Simulation summary

compound  symmetry  case  method  remark  result
TiWRu3Co3 intermetallic  P-4m2  -  r2SCAN  -  DOS within ~0.4 eV of E_F 1.035 states/eV per atom
iron aluminum silicide (Fe2Al3Si)  Fd-3m  substitutional germanium on the silicon site, 1 in every 4 substituted  r2SCAN  -  DOS within ~0.4 eV of E_F 0.539 states/eV per atom
uranium iron arsenide (UFeAs2)  P4/nmm  -  TASK  doubtful  DOS within ~0.4 eV of E_F 0.550 states/eV per atom; spin polarisation in the vicinity of the Fermi level -64.97 %; highest spin magnetic moment among all atomic sites 2.581 μ_B
Ta2V2GeSi  P4mm  -  LDA  -  DOS within ~0.4 eV of E_F 0.580 states/eV per atom
Sr3YAu4Al4  Pm  -  v2-sregTM  -  DOS within ~0.4 eV of E_F 0.543 states/eV per atom
scandium iridium oxide (Sc3IrO)  Cmcm  neutral missing scandium atom (15-fold site), cell size N_atoms = 30  PBEsol  -  DOS within ~0.4 eV of E_F 0.728 states/eV per atom
Ta5Mo3  I4mm  V substituting for Ta (site 1 of 4), 1 in 20  HSE06  -  DOS within ~0.4 eV of E_F 0.739 states/eV per atom
MgY2Ag5 intermetallic  I4/mmm  -  r2SCAN+D3(BJ)  -  DOS within ~0.4 eV of E_F 0.498 states/eV per atom
NbMo3SSe7  P3m1  neutral Mo vacancy (site 2 of 3), 36-atom cell  HSE06  -  DOS within ~0.4 eV of E_F 0.293 states/eV per atom
hafnium rhodium zinc silicide (HfRh4Zn2Si)  P4/mmm  -  OFR2  -  DOS within ~0.4 eV of E_F 0.249 states/eV per atom
Ni2AuSn2  P3m1  -  r2SCAN+rVV10  -  DOS within ~0.4 eV of E_F 0.365 states/eV per atom
zirconium platinum selenide (Zr2Pt3Se10)  P-3m1  -  vdW-DF2  -  DOS within ~0.4 eV of E_F 0.164 states/eV per atom